DFT results

1. monoclinic HfO2 (space group P21/c), In on Hf's site next to interstitial H, charge -1, spin 1/2, about C1 symmetry, nucleus: Hf with 7 O at 2.07 to 2.25 Å, 3.2 Å from the atom with the most spin: r2SCAN on HSE06 geometries (remark: hardly checked against measurements for such a metal; this charge is never the stable one; the orbital term is left out, and may be large; the isotropic part lacks core polarization) isotropic ¹⁷⁷Hf hyperfine coupling a -24.8 MHz, axial ¹⁷⁷Hf hyperfine coupling b (A∥ = a + 2b) 4.99 MHz